DFT results

crystal; space group; functional; frequency of the lowest Γ-point optical mode (negative values denote imaginary frequencies) [cm-1]
CaPbC4N4S4; C2; HSE06 hybrid DFT; 40.92